Calculated properties

Q: What does r2SCAN+rVV10 with HSE06 band edges give for hcp Lu(10$\bar{1}$0) on cubic Si(100) (remark: this method failed a lab check: a barrier's change between two metals on one substrate)?
A: The n-SBH is 0.436 eV and the p-SBH is 0.680 eV.

Task: estimate the r2SCAN+rVV10 with HSE06 band edges result for orthorhombic Cu$_{2}$GeTe$_{3}$(101) on monoclinic SrSiO$_{3}$(10$\bar{1}$) (remark: this method failed a lab check: a barrier's change between two metals on one substrate).
Answer: n-SBH 2.69 eV and p-SBH 3.77 eV

Q: What does r2SCAN+rVV10 with HSE06 band edges give for monolayer GaSe on Au(110) (remark: this method failed a lab check: a barrier's change between two contacts, against spectra)?
A: The n-SBH is 0.809 eV and the p-SBH is 2.18 eV.

Task: estimate the r2SCAN with HSE06 band edges result for Pb on InAlP2(001) (remark: this method failed a lab check: a barrier's change between two contacts on one III–V crystal; this method failed a lab check: a barrier's change between two nitrides or other such compounds on Si or Ge).
Answer: n-SBH 1.53 eV and p-SBH 0.705 eV

Q: What does r2SCAN+rVV10 with HSE06 band edges give for cubic YPt$_{3}$(110) on chalcopyrite MgGeAs$_{2}$(110) (remark: this method failed a lab check: a barrier's change between two metals on one substrate)?
A: The n-SBH is 0.971 eV and the p-SBH is 0.542 eV.

Q: What does r2SCAN+rVV10 with HSE06 band edges give for Mo(110) on CaTiO3(001) (orthorhombic perovskite structure)?
A: The n-SBH is 0.0409 eV.

Q: What does r2SCAN+rVV10 with HSE06 band edges give for the interface between Ce(001) and fluorite-type CaF$_{2}$(111)?
A: The n-SBH is 2.19 eV.

Q: What does r2SCAN with HSE06 band edges give for Ti5Si3 on Ga2AsSb(001) (remark: this method failed a lab check: a barrier's change between two contacts on one III–V crystal; this method failed a lab check: a barrier's change between two nitrides or other such compounds on Si or Ge)?
A: The n-SBH is 0.278 eV and the p-SBH is 0.134 eV.

Task: estimate the r2SCAN+rVV10 with HSE06 band edges result for TiSi$_{2}$(111) (Fddd) on orthorhombic Si$_{2}$N$_{2}$O(010), coincidence cell 2 (remark: this method failed a lab check: a barrier's change between two metals on one substrate).
Answer: n-SBH 4.01 eV and p-SBH 2.64 eV

Q: What does r2SCAN+rVV10 with HSE06 band edges give for monoclinic NbAs$_{2}$(001) on rhombohedral ZnSnF$_{6}$(01$\bar{1}$2) (remark: this method failed a lab check: a barrier's change between two metals on one substrate)?
A: The n-SBH is 0.387 eV and the p-SBH is 5.94 eV.

Task: estimate the r2SCAN+rVV10 with HSE06 band edges result for the TiTe$_{2}$–monolayer InSe interface (remark: this method failed a lab check: a barrier's change between two contacts, against spectra).
Answer: n-SBH 0.896 eV and p-SBH 1.52 eV

Task: estimate the r2SCAN+rVV10 with HSE06 band edges result for hexagonal Ta$_{2}$AlC(0001) on tetragonal ZnGa$_{2}$Se$_{4}$(100), coincidence cell 2 (remark: this method failed a lab check: a barrier's change between two metals on one substrate).
Answer: n-SBH 1.29 eV and p-SBH 1.14 eV